Computed values

DFT-r2SCAN gives PdIr2Ta (P4/mmm, No. 123) a R(450 nm) of 62 %, a R(550 nm) of 60 %, a R(633 nm) of 56 % and a R(650 nm) of 55 %. DFT-r2SCAN predicts that Mo3VNb (Cmcm, No. 63) has a R(450 nm) of 60 %, a R(550 nm) of 61 %, a R(633 nm) of 62 % and a R(650 nm) of 62 %.